## Cs$_2$PdCl$_2$F$_4$ (space group I4/mmm)
r2SCAN results
effective mass of electrons: 0.95 m0

## Ba$_2$CeSbO$_6$ (space group C2/m)
r2SCAN+U results
effective mass of electrons: 2.80 m0

## K2Li2PuS4 (space group C2/m)
r2SCAN results
effective mass of electrons: 22.00 m0

## BaSrNp2O6 (space group Cmmm)
r2SCAN results
effective mass of electrons: 2.20 m0

## BaSrTi$_2$O$_6$ (BST50) (space group I4mm)
r2SCAN results
effective mass of electrons: 0.69 m0

## CsDyMgCl$_6$ (space group P312)
r2SCAN+rVV10 results
effective mass of electrons: 3.00 m0

## BaGeAs$_2$ (space group I$\bar{4}$2d)
r2SCAN+rVV10 results
effective mass of electrons: 0.36 m0

## ZnV$_2$O(PO$_4$)$_2$ (space group Pnma)
r2SCAN+U results
effective mass of electrons: 6.00 m0

## Cs4PoSe (space group P4/mmm)
r2SCAN+rVV10 results
effective mass of electrons: 0.33 m0

## C$_7$H$_{12}$Cl$_2$O (space group P$\bar{1}$)
r2SCAN+rVV10 results
effective mass of electrons: 6.20 m0

## KAg$_3$ZrS$_4$ (space group P$\bar{4}$3m)
r2SCAN+rVV10 results
effective mass of electrons: 0.36 m0

## Rb$_2$BaMo$_2$O$_8$ (space group R$\bar{3}$m)
r2SCAN results
effective mass of electrons: 3.60 m0

## Cs$_4$InBr$_5$ (space group I4)
r2SCAN+rVV10 results
effective mass of electrons: 0.72 m0

## Li$_4$CaAs$_2$ (space group R$\bar{3}$m)
r2SCAN results
effective mass of electrons: 0.44 m0

## Ca$_2$P$_2$S$_6$ (space group C2/m)
r2SCAN+rVV10 results
effective mass of electrons: 0.77 m0

## MnWO4 (space group C2/c)
r2SCAN+U+rVV10 results
effective mass of electrons: 1.60 m0